HgZnSSe (R3m, No. 160) (+3% biaxial strain parallel to (0001)) was studied in Stillinger-Weber (force field), where its E_strained − E_unstrained equals 15.31 meV/atom and its ⟨σ∥⟩ (tension positive) equals 3.434 GPa.
Mg10TlGa (C2, No. 5) (-1.5% biaxial strain parallel to (001)) was studied in GGA-PBE (remark: doubtful), where its E_strained − E_unstrained equals 2.127 meV/atom.
HfZr3S8 (Cmmm, No. 65) was studied in r²SCAN, where its heat of formation equals -1.50 eV per atom.
Within r²SCAN, B2 TiRu (Pm-3m) (-0.8% biaxial strain in the (110) plane) is found to have a density of states within about 0.2 eV of the Fermi energy of 0.239 states/eV per atom, a mean Fermi velocity ⟨vF⟩ of 6.791 10⁵ m/s, an E_strained − E_unstrained of 2.323 meV/atom and a ⟨σ∥⟩ (tension positive) of -3.350 GPa.